DFT results

crystal  symmetry  system  theory  result
Ti<sub>6</sub>NbRh<sub>5</sub>  Immm  (001)-oriented surface  DFT (r2SCAN)  surface energy per unit area 2.0 J/m²
NO<sub>3</sub>Br (bromine nitrate)  P2<sub>1</sub>2<sub>1</sub>2<sub>1</sub>  -  r²SCAN+rVV10  mass density 3.08 g/cc; signed distance to the hull of all other phases (positive above) 37 meV/atom; cohesive energy of the solid 3.05 eV/atom